Simulation summary

Within r2SCAN+rVV10, Fm-3m AcH2(111) on R-3m RbTbSe2(0001) is found to have a minimum atom–atom distance between film and substrate of 2.97 Å and an interface dipole (ID) of 1.39 eV.

GaSb (100) grown on InP (100), lattice match 2 was studied in r2SCAN+rVV10, where its minimum atom–atom distance between film and substrate equals 2.39 Å and its interface dipole (ID) equals -0.514 eV.

Within r2SCAN+rVV10 with HSE06 band edges, Fm-3m KF(100) on I4/mmm Ba2ZrS4(001) is found to have a VBO (KF − Ba2ZrS4) of -4.28 eV and a CBO (KF − Ba2ZrS4) of 2.76 eV.

Within r2SCAN, phosphorus in copper at 450 K is found to have a ΔG_seg (bulk → GB) of -0.901 eV, a most negative segregation energy of -1.05 eV and an excess volume per solute atom of 1.30 Å3.

Within r2SCAN with HSE06 band edges, the LaSi/Si (110) contact is found to have a barrier height ΦBn of 0.512 eV and a barrier height ΦBp of 0.607 eV.

Within r2SCAN+rVV10, V2O5 (001) grown on Zr2N2S (0001) is found to have an interfacial work of separation of 0.691 J/m2, a minimum atom–atom distance between film and substrate of 2.20 Å and an interface dipole (ID) of 1.74 eV.

SrTa4O11 (11-20) grown on GaAs (110) was studied in r2SCAN+rVV10, where its interfacial work of separation equals 0.647 J/m2, its minimum atom–atom distance between film and substrate equals 1.95 Å and its interface dipole (ID) equals -0.758 eV.

Within r2SCAN+rVV10, a vertical PbO/BiTeI heterostructure of monolayers is found to have a binding energy Eb of 10.1 meV/Å^2, a d_int of 3.76 Å and an interfacial dipole shift of -0.164 eV.